First-principles data

Calculations on NaRbSe in P4/nmm with vdW-DF-cx (remark: doubtful) yield a hole mass (harmonic mean over directions) of 1.334 m_e.